Simulation summary

compound; symmetry; method; result
Sb2ZnZr; P4/mmm; r2SCAN; "interband ε_2 at 3 eV 14; interband ε_2 at 5 eV 11"
Mg2O6PSc; C2/c; r2SCAN; "principal EFG component V_zz at the Mg site -2.21 ×10²¹ V/m²; EFG asymmetry parameter η at the Mg site 0.74; absolute value of the nuclear quadrupole coupling constant of magnesium 10.7 MHz; position of the highest-frequency peak in the magnesium NQR spectrum 2.94 MHz; principal EFG component V_zz at the Sc site -9.78 ×10²¹ V/m²; EFG asymmetry parameter η at the Sc site 0.53"